First-principles data

Crystal  Space group  System  Method  Remark  Result
molybdenum(IV) telluride  -  2D sheet, 2L, θ = 180°, Te atop Mo  rev-vdW-DF2  -  electron affinity (EA) 4.08 eV
Cd4SrBaAs4  P-3m1  (2,2) superlattice  PBE0@PBE  doubtful: differences from other cells or methods may come from unequal k-meshes, smearings or other settings  calculated band-gap energy 1.37 eV